According to DFT-r2SCAN, cubic AcPb3 (100) [Pm-3m, no. 221] has a surface energy of 0.6 J/m².